CoVO4 (I41md) by r²SCAN+U → energy to create one oxygen vacancy on a crystal facet 0.31 eV
LiGeVO$_{4}$ (Imma, no. 74), element: O by r²SCAN+U → energy to create one oxygen vacancy on a crystal facet 3.31 eV
Tl$_{2}$WO$_{6}$ (P321, no. 150), element: O by r²SCAN → energy to create one oxygen vacancy on a crystal facet 0.19 eV
FeTi4Sn3O16 (C2/m) by r²SCAN+U → energy to create one oxygen vacancy on a crystal facet -1.13 eV
2H-BaNiO3 (P63/mmc), element: O by r²SCAN+U → energy to create one oxygen vacancy on a crystal facet 1.40 eV
triclinic FeVO$_{4}$ by r²SCAN+U → energy to create one oxygen vacancy on a crystal facet 2.67 eV
Li$_{2}$NiO$_{3}$ (Fddd, no. 70), element: O by r²SCAN+U → energy to create one oxygen vacancy on a crystal facet 0.34 eV
Sm$_{2}$MnScO$_{6}$ (P$\bar{1}$, no. 2), element: O by r²SCAN+U → energy to create one oxygen vacancy on a crystal facet 3.27 eV
Sr$_{2}$Pb$_{3}$O$_{8}$ (C2/m, no. 12), element: O, face: (1 0 0) by r²SCAN → energy to create one oxygen vacancy on a crystal facet 1.92 eV
Y$_{3}$BiO$_{7}$ (Cmcm, no. 63), element: O by r²SCAN → energy to create one oxygen vacancy on a crystal facet 0.67 eV
zeta-V2O5 (C2/m), element: O by r²SCAN+U → energy to create one oxygen vacancy on a crystal facet 1.92 eV
Zn$_{2}$Fe$_{7}$O$_{12}$ (I4$_{1}$/amd, no. 141) by r²SCAN+U → energy to create one oxygen vacancy on a crystal facet 3.19 eV
MnVO$_{4}$ (C2/c, no. 15), element: O by r²SCAN+U → energy to create one oxygen vacancy on a crystal facet 2.61 eV
K$_{2}$BaV$_{2}$(PO$_{4}$)$_{4}$ (P$\bar{1}$, no. 2), element: O, u: V 3 by r²SCAN+U with 3 eV on V → energy to create one oxygen vacancy on a crystal facet 4.31 eV
CoSc$_{9}$Ga$_{2}$Ta$_{3}$Nb$_{9}$O$_{48}$ (P1, no. 1), element: O by r²SCAN → energy to create one oxygen vacancy on a crystal facet 3.94 eV
BiZn2Ta3O12 (P-421m), element: O by r²SCAN → energy to create one oxygen vacancy on a crystal facet -0.77 eV
Ni$_{9}$O$_{14}$ (P$\bar{1}$, no. 2) by r²SCAN+U → energy to create one oxygen vacancy on a crystal facet 0.19 eV
MnTiO$_{4}$ (P2$_{1}$/c, no. 14), element: O by r²SCAN+U → energy to create one oxygen vacancy on a crystal facet -0.25 eV
LiLa$_{2}$CoO$_{6}$ (R$\bar{3}$, no. 148), element: O by r²SCAN → energy to create one oxygen vacancy on a crystal facet 0.22 eV
K$_{8}$FeW$_{3}$O$_{16}$ (P2/m, no. 10), element: O by r²SCAN+U → energy to create one oxygen vacancy on a crystal facet 1.14 eV